{"compound": "tetragonal SnSi7", "space_group": "No. 121", "method": "rev-vdW-DF2", "mean atomic volume [A^3/atom]": 22}